Simulation summary

Compound; Case; Functional; Remark; Result
wurtzite ZnO doped with 16.7% Sr on the cation sites; stress-free, Zn₄₀Sr₈O₄₈ SQS supercell, one configuration, monodomain; HSE; the same calculation in r2SCAN+rVV10 missed its lab check; "d33 15.9 pm/V; d31 -7.5 pm/V; d15 -12.1 pm/V; effective d33,f of a film clamped by its substrate, along c 7.46 pm/V"
B and Y co-doped wurtzite AlN (12.5% and 12.5% of cation sites, respectively); stress-free, Al₃₆B₆Y₆N₄₈ SQS supercell, one configuration, monodomain; GGA-PBEsol; the same calculation in r2SCAN+rVV10 missed its lab check; "d33 11.7 pm/V; d31 -5.1 pm/V; d15 -5.6 pm/V; effective d33,f of a film clamped by its substrate, along c 6.38 pm/V"
wurtzite Ga₀.₇₅Sc₀.₂₅N doped with 2.08% Gd on the cation sites; stress-free, Ga₃₅Sc₁₂GdN₄₈ SQS supercell, one configuration, monodomain; GGA-PBEsol; the same calculation in r2SCAN+rVV10 missed its lab check; "d33 10.1 pm/V; d31 -4.1 pm/V; d15 -3.8 pm/V; effective d33,f of a film clamped by its substrate, along c 6.30 pm/V"
wurtzite Al₀.₇₅Sc₀.₂₅N doped with 4.17% In on the cation sites; stress-free, Al₃₄Sc₁₂In₂N₄₈ SQS supercell, one configuration, monodomain; DFT-LDA; the same calculation in r2SCAN+rVV10 missed its lab check; "d33 16.9 pm/V; d31 -6.4 pm/V; d15 -3.2 pm/V; effective d33,f of a film clamped by its substrate, along c 9.74 pm/V"
Zn and Hf co-doped wurtzite AlN (16.7% and 16.7% of cation sites, respectively); stress-free, Al₃₂Zn₈Hf₈N₄₈ SQS supercell, one configuration, monodomain; r²SCAN+rVV10; this method missed its lab check; "d33 12.4 pm/V; d31 -4.7 pm/V; d15 -3.2 pm/V; effective d33,f of a film clamped by its substrate, along c 7.95 pm/V"
polar orthorhombic (Pca21) HfO2 with Ta on 6.25% of the cation sites and N on 3.12% of the anion sites; stress-free, one quasi-random Hf30Ta2O62N2 cell, single domain, axis 1 the long one and 3 along the polarization as counted from fluorite; r²SCAN+rVV10; not checked against measurements; "d33 -1.7 pm/V; d31 -3.2 pm/V; d32 -2.0 pm/V; d15 -3.1 pm/V; d24 7.0 pm/V; effective d33,f of a film clamped by its substrate, along c -3.25 pm/V"
polar orthorhombic (Pca21) HfO2 with Y on 6.25% of the cation sites and compensating vacancies on 1.56% of the O sites; stress-free, one quasi-random Hf30Y2O63 cell, single domain, axis 1 the long one and 3 along the polarization as counted from fluorite; GGA-PBEsol; not checked against measurements; "d33 -2.0 pm/V; d31 -2.1 pm/V; d32 -2.0 pm/V; d15 -2.3 pm/V; d24 7.6 pm/V; effective d33,f of a film clamped by its substrate, along c -3.36 pm/V"
wurtzite Al0.75Sc0.25N with Gd on 4.17% of the cation sites; stress-free, one quasi-random Al34Sc12Gd2N48 cell, single domain; DFT-LDA; the same calculation in r2SCAN+rVV10 missed its lab check; "d33 19.5 pm/V; d31 -7.4 pm/V; d15 -3.4 pm/V; effective d33,f of a film clamped by its substrate, along c 10.77 pm/V"
wurtzite Al0.67Sc0.33N with Ca on 8.33% of the cation sites and Si on 8.33% of the cation sites; stress-free, one quasi-random Al24Sc16Si4Ca4N48 cell, single domain; r²SCAN; the same calculation in r2SCAN+rVV10 missed its lab check; "d33 21.4 pm/V; d31 -7.9 pm/V; d15 -2.7 pm/V; effective d33,f of a film clamped by its substrate, along c 11.54 pm/V"
wurtzite-type Al₀.₇₅Sc₀.₂₅N containing Si at 12.5% of cation sites and charge-balancing cation vacancies at 4.17% of cation sites; stress-free, Al₂₈Sc₁₂Si₆N₄₈ SQS supercell, one configuration, monodomain; DFT-LDA; the same calculation in r2SCAN+rVV10 missed its lab check; "d33 16.4 pm/V; d31 -5.7 pm/V; d15 -2.6 pm/V; effective d33,f of a film clamped by its substrate, along c 10.53 pm/V"
Pca2₁ HfO₂ with Ba on 3.12% and Nb on 6.25% of the cation sites; at zero stress, single quasirandom Hf₂₉Nb₂BaO₆₄ supercell without domain walls, tensor axes: 1 long axis, 3 along P (P = 0 in fluorite); r²SCAN+rVV10; not checked against measurements; "d33 -2.3 pm/V; d31 -3.8 pm/V; d32 -1.8 pm/V; d15 -2.3 pm/V; d24 8.5 pm/V; effective d33,f of a film clamped by its substrate, along c -4.10 pm/V"
wurtzite AlN with Ca on 25% of the cation sites and Hf on 25% of the cation sites; stress-free, one quasi-random Al24Ca12Hf12N48 cell, single domain; r²SCAN; the same calculation in r2SCAN+rVV10 missed its lab check; "d33 30.4 pm/V; d31 -10.9 pm/V; d15 -3.5 pm/V; effective d33,f of a film clamped by its substrate, along c 15.23 pm/V"
w-AlN with 4.17% P on the anion sublattice; unstrained single-domain Al₄₈P₂N₄₆ supercell; DFT-LDA; the same calculation in r2SCAN+rVV10 missed its lab check; "d33 6.0 pm/V; d31 -2.4 pm/V; d15 -3.1 pm/V; effective d33,f of a film clamped by its substrate, along c 4.57 pm/V"
Li and Zr co-doped wurtzite GaN (12.5% and 25% of cation sites, respectively); stress-free, Ga₃₀Zr₁₂Li₆N₄₈ SQS supercell, one configuration, monodomain; HSE; the same calculation in r2SCAN+rVV10 missed its lab check; "d33 29.7 pm/V; d31 -9.6 pm/V; d15 -2.4 pm/V; effective d33,f of a film clamped by its substrate, along c 17.43 pm/V"
Zn and Mo co-doped wurtzite GaN (12.5% and 4.17% of cation sites, respectively); stress-free, Ga₄₀Zn₆Mo₂N₄₈ SQS supercell, one configuration, monodomain; HSE; the same calculation in r2SCAN+rVV10 missed its lab check; "d33 2.8 pm/V; d31 -1.4 pm/V; d15 -2.5 pm/V; effective d33,f of a film clamped by its substrate, along c 2.05 pm/V"
lanthanum- and gallium-doped Pca2_1 ZrO₂ with the two dopants on 3.12% and 3.12% of the cation sites respectively and 1.56% of the O sites vacant for charge compensation; at zero stress, single quasirandom Zr₃₀LaGaO₆₃ supercell without domain walls, tensor axes: 1 long axis, 3 along P (P = 0 in fluorite); DFT-LDA; not checked against measurements; "d33 -4.8 pm/V; d31 -0.2 pm/V; d32 -3.9 pm/V; d15 -1.5 pm/V; d24 7.2 pm/V; effective d33,f of a film clamped by its substrate, along c -6.21 pm/V"
wurtzite AlN with Ti on 8.33% of the cation sites and C on 8.33% of the anion sites; stress-free, one quasi-random Al44Ti4C4N44 cell, single domain; GGA-PBEsol; the same calculation in r2SCAN+rVV10 missed its lab check; "d33 8.9 pm/V; d31 -3.4 pm/V; d15 -2.6 pm/V; effective d33,f of a film clamped by its substrate, along c 6.24 pm/V"
polar orthorhombic (Pca21) Hf₀.₅Zr₀.₅O₂ with Y on 12.5% of the cation sites and compensating vacancies on 3.12% of the O sites; at zero stress, single quasirandom Hf₁₄Zr₁₄Y₄O₆₂ supercell without domain walls, tensor axes: 1 long axis, 3 along P (P = 0 in fluorite); r²SCAN+rVV10; "not checked against measurements; functionals disagree widely"; "d33 -1.2 pm/V; effective d33,f of a film clamped by its substrate, along c -1.68 pm/V"
wurtzite Al₀.₆₇Sc₀.₃₃N doped with 4.17% Gd on the cation sites; stress-free, Al₃₀Sc₁₆Gd₂N₄₈ SQS supercell, one configuration, monodomain; GGA-PBEsol; the same calculation in r2SCAN+rVV10 missed its lab check; "d33 33.7 pm/V; d31 -12.1 pm/V; d15 -2.7 pm/V; effective d33,f of a film clamped by its substrate, along c 15.76 pm/V"
wurtzite Al0.75Sc0.25N with Gd on 2.08% of the cation sites; stress-free, one quasi-random Al35Sc12GdN48 cell, single domain; r²SCAN; the same calculation in r2SCAN+rVV10 missed its lab check; "d33 13.9 pm/V; d31 -5.2 pm/V; d15 -2.8 pm/V; effective d33,f of a film clamped by its substrate, along c 8.58 pm/V"
wurtzite AlN with Y on 8.33% of the cation sites; stress-free, one quasi-random Al44Y4N48 cell, single domain; r²SCAN; the same calculation in r2SCAN+rVV10 missed its lab check; "d33 7.1 pm/V; d31 -2.9 pm/V; d15 -3.0 pm/V; effective d33,f of a film clamped by its substrate, along c 5.05 pm/V"
hexagonal wurtzite Al₀.₇₅Sc₀.₂₅N with a cation-site Si fraction of 2.08% and an anion-site C fraction of 2.08%; stress-free, Al₃₅Sc₁₂SiCN₄₇ SQS supercell, one configuration, monodomain; HSE; the same calculation in r2SCAN+rVV10 missed its lab check; "d33 15.7 pm/V; d31 -5.7 pm/V; d15 -2.3 pm/V; effective d33,f of a film clamped by its substrate, along c 9.61 pm/V"
aluminum- and titanium-doped Pca2_1 HfO₂ with the two dopants on 6.25% and 3.12% of the cation sites respectively and 1.56% of the O sites vacant for charge compensation; at zero stress, single quasirandom Hf₂₉Al₂TiO₆₃ supercell without domain walls, tensor axes: 1 long axis, 3 along P (P = 0 in fluorite); HSE; "not checked against measurements; uncertain, as one strain is very soft"; "d33 -1.8 pm/V; d31 -9.1 pm/V; d32 -1.8 pm/V; d15 -10.2 pm/V; d24 12.8 pm/V"
wurtzite GaN with Zn on 8.33% of the cation sites and Sn on 8.33% of the cation sites; stress-free, one quasi-random Ga40Zn4Sn4N48 cell, single domain; DFT-LDA; the same calculation in r2SCAN+rVV10 missed its lab check; "d33 3.5 pm/V; d31 -1.8 pm/V; d15 -4.0 pm/V; effective d33,f of a film clamped by its substrate, along c 2.55 pm/V"
Sr and Ge co-doped wurtzite GaN (8.33% and 8.33% of cation sites, respectively); stress-free, Ga₄₀Sr₄Ge₄N₄₈ SQS supercell, one configuration, monodomain; DFT-LDA; "the same calculation in r2SCAN+rVV10 missed its lab check; the atoms moved further after the cell was relaxed, which leaves some stress"; "d33 4.5 pm/V; d31 -1.9 pm/V; d15 -4.6 pm/V; effective d33,f of a film clamped by its substrate, along c 3.35 pm/V"
Ca and Si co-doped wurtzite Al₀.₆₇Sc₀.₃₃N (2.08% and 2.08% of cation sites, respectively); stress-free, Al₃₀Sc₁₆SiCaN₄₈ SQS supercell, one configuration, monodomain; HSE; the same calculation in r2SCAN+rVV10 missed its lab check; "d33 22.7 pm/V; d31 -8.1 pm/V; d15 -2.5 pm/V; effective d33,f of a film clamped by its substrate, along c 12.22 pm/V"
Mg and Ta co-doped wurtzite AlN (25% and 12.5% of cation sites, respectively); stress-free, Al₃₀Mg₁₂Ta₆N₄₈ SQS supercell, one configuration, monodomain; DFT-LDA; the same calculation in r2SCAN+rVV10 missed its lab check; "d33 17.4 pm/V; d31 -6.2 pm/V; d15 -3.5 pm/V; effective d33,f of a film clamped by its substrate, along c 10.70 pm/V"
polar orthorhombic (Pca21) HfO2 with Sc on 6.25% of the cation sites and Ta on 6.25% of the cation sites; stress-free, one quasi-random Hf28Sc2Ta2O64 cell, single domain, axis 1 the long one and 3 along the polarization as counted from fluorite; HSE; not checked against measurements; "d33 -1.6 pm/V; d31 -4.6 pm/V; d32 -1.4 pm/V; d15 -3.9 pm/V; d24 5.5 pm/V; effective d33,f of a film clamped by its substrate, along c -3.18 pm/V"
wurtzite GaN with Mg on 8.33% of the cation sites and Zr on 8.33% of the cation sites; stress-free, one quasi-random Ga40Mg4Zr4N48 cell, single domain; r²SCAN; the same calculation in r2SCAN+rVV10 missed its lab check; "d33 5.1 pm/V; d31 -2.2 pm/V; d15 -3.3 pm/V; effective d33,f of a film clamped by its substrate, along c 3.70 pm/V"
polar orthorhombic (space group No. 29) ZrO₂ with Si on 6.25% of cation sites and uncompensated V_O on 3.12% of the O sublattice; at zero stress, single quasirandom Zr₃₀Si₂O₆₂ supercell without domain walls, tensor axes: 1 long axis, 3 along P (P = 0 in fluorite); GGA-PBEsol; not checked against measurements; "d33 -2.4 pm/V; d31 -2.4 pm/V; d32 -1.7 pm/V; d15 -2.3 pm/V; d24 10.6 pm/V; effective d33,f of a film clamped by its substrate, along c -3.72 pm/V"
AlN in the wurtzite structure; stress-free, single domain; DFT-LDA; -; "d33 5.9 pm/V; d31 -2.5 pm/V; d15 -3.1 pm/V; effective d33,f of a film clamped by its substrate, along c 4.43 pm/V"
titanium-doped ZrO₂ in the polar Pca2_1 phase, Ti on 6.25% of cation sites; at zero stress, single quasirandom Zr₃₀Ti₂O₆₄ supercell without domain walls, tensor axes: 1 long axis, 3 along P (P = 0 in fluorite); r²SCAN; not checked against measurements; "d33 -2.6 pm/V; d31 -9.8 pm/V; d32 -3.7 pm/V; d15 -8.0 pm/V; d24 7.8 pm/V; effective d33,f of a film clamped by its substrate, along c -5.51 pm/V"